First-principles data

Compound	Functional	Remark	Upper limit of log10 k∞ (k∞ in s⁻¹) at 200 °C	Upper limit of log10 k∞ (k∞ in s⁻¹) at 300 °C	Upper limit of log10 k∞ (k∞ in s⁻¹) at 400 °C
gas-phase reaction BiFCl2 → BiCl2 + F	a collision-limit estimate on ωB97M-V//PBE0-D3(BJ)	not checked against measurements	-27.2	-19.5	-14.1
gas-phase reaction NbO(OtBu)3 → NbO(OtBu)2 + OtBu	a collision-limit estimate on ωB97M(2)//PBE0-D3(BJ)	not checked against measurements	-30.6	-21.5	-15.2
gas-phase reaction Bi(SH)3 → Bi(SH)2 + SH	a collision-limit estimate on r2SCAN-D4//PBE0-D3(BJ)	not checked against measurements	-7.0	-2.8	0.2
gas-phase reaction ReO3Me → ReO3 + Me	a collision-limit estimate on r2SCAN-D4//PBE0-D3(BJ)	not checked against measurements	-17.5	-11.2	-6.8
gas-phase reaction TeF2 → TeF + F	a collision-limit estimate on r2SCAN-D4//PBE0-D3(BJ)	not checked against measurements; spin-orbit coupling is treated only roughly	-23.4	-16.5	-11.7
gas-phase reaction NbCl5(PMe3) → NbCl5 + PMe3	a collision-limit estimate on ωB97M-V//PBE0-D3(BJ)	not checked against measurements	4.1	6.5	8.2
the gas-phase reaction ZnF2 → ZnF + F	a collision-limit estimate on CCSD(T)//PBE0-D3(BJ)	not checked against measurements	-38.6	-28.9	-22.0
gas-phase reaction Rh(C5Me5)(CO)2 → Rh(C5Me5)(CO) + CO	a collision-limit estimate on CCSD(T)//PBE0-D3(BJ)	not checked against measurements; a ground state's spin is unsure	-6.2	-1.9	1.0